First-principles data

1. a Si vacancy near the interface of SiO2 on Si(001) (model 3), 0.6 Å into the Si from interface 2, at a site bonded to 2 O + 2 Si: HISS (remark: one site in one model; shallow levels aren't counted; includes a wider rearrangement of the stack) ground-state charge state in the p-type limit (EF at the Si VBM) 1 e, defect charge state with the Fermi level at the Si conduction band edge 0.00 e